When a surface Ge atom (bonded to 3 Ge, and to Ge of the adsorbate; 0.4 Å below the adsorbate-free surface's top heavy atom) beside reacted GeCl4 (split into Cl2Ge (on Ge) and 2 × Cl (on Ge)) on clean (100) surface of germanium with p(2×2) ordering of buckled dimers (at a coverage of 0.78/nm²) is calculated with r2SCAN ΔSCF on r2SCAN+rVV10 geometries (remark: its lab check passed, but had no case like this; a 3p hole stands in for the 3d one; other products may be lower), the E_B(Ge 3d5/2) (adsorbate-free surface E_vac = 0, calibrated to one experimental line) is 33.74 eV, the Ge 3d5/2 BE shift from the substrate signal is -0.06 eV, the Ge 3d5/2 BE shift from the substrate line (initial-state part only) is -0.08 eV and the final-state term of ΔE_B(Ge 3d5/2) relative to the substrate peak is 0.02 eV.
We ran PBEsol ΔSCF on r2SCAN+rVV10 geometries on a surface Ge atom (bonded to 3 Si, and to C of the adsorbate; 2.0 Å below the adsorbate-free surface's top heavy atom) beside reacted AlMe2(OiPr) (split into C4H10AlClO (with Cl from the slab, with no bond to the surface) and CH3 (on Ge)) on Si0.5Ge0.5(100)-(2×1), with one Cl on each dimer atom (coverage 0.82 per nm²) (remark: its lab check passed, but had no case like this; one random arrangement of the alloy; a 3p hole stands in for the 3d one; other products may be lower) and found that its E_B(Ge 3d5/2) (adsorbate-free surface E_vac = 0, calibrated to one experimental line) is 35.03 eV and its Ge 3d5/2 BE shift from the substrate signal is 0.07 eV.